Simulation summary

When the (010) surface of Ta2Ni5 (space group Ibam) (10.9 Å film) is calculated with DFT (LDA) (remark: doubtful: it includes the strain energy of another functional's geometry), the surface energy per unit area is 3.12 J/m2.